Task: estimate the r2SCAN0 result for the magnesium lead selenide MgPb₅Se₆ (R32).
Answer: theoretical minimum direct energy gap 2.644 eV and median optical excitation energy 4.904 eV

Q: What does GLLB-SC give for ordered In₀.₅Ga₀.₅P (P3m1) ((0001) biaxial strain, ε∥ = +3%, ε⊥ = 0)?
A: The theoretical minimum direct energy gap is 0.855 eV.
Experimentally, unstrained In0.5Ga0.5P (alloy, F-43m) has a band gap of 1.9 eV (298 K, direct, random alloy (disordered Ga/In)).